Calculated properties

Compound & Space group & Case & Functional & Result \\
\hline
Ag6AsPS8 & Pm & -0.8% uniaxial strain along [100] & DFT-HSE06 & minimum optical phonon frequency ω$_{min}$ at the Γ point (imaginary modes negative) 28.97 cm^-1 \\
tetragonal BaPdZnAs$_{2}$ & I-4m2 & - & DFT-HSE06 & calculated band-gap energy 0.0 eV \\
trigonal NbW$_{3}$RuC$_{5}$ & P3m1 & - & DFT-PBEsol & N(E) within ~0.2 eV of E$_{F}$ 0.277 states/eV per atom; Voigt–Reuss–Hill shear modulus 225.5 GPa; Hill-averaged Young's modulus 562.3 GPa; elastic tensor component C$_{11}$ 633.3 GPa; elastic tensor component C$_{12}$ 236.3 GPa; elastic tensor component C$_{13}$ 189.9 GPa \\
monoclinic Ag$_{2}$InGaSe$_{2}$Te$_{2}$ & C2 & (001) plane strained biaxially by +1% & r²SCAN+rVV10 & mean atomic volume 29 Å³/atom \\
trigonal Ta$_{3}$TiN$_{2}$ & P3m1 & - & WC & N(E) within ~0.2 eV of E$_{F}$ 0.414 states/eV per atom \\
orthorhombic PN$_{2}$F$_{5}$ & Immm & - & rVV10 & minimum optical phonon frequency ω$_{min}$ at the Γ point (imaginary modes negative) -412.2 cm^-1 \\
LaAgBi2 & P4/nmm & - & DFT-PBEsol & bulk modulus B$_{0}$ 63 GPa \\
IrAg2CuAl4 & P3m1 & +0.8% uniaxial strain along [11-20] & DFT-r2SCAN & N(E) within ~0.2 eV of E$_{F}$ 0.225 states/eV per atom; total energy per atom referenced to zero strain 0.488 meV atom⁻¹; longitudinal stress in uniaxial tension (+) or compression (−) 1.137 GPa \\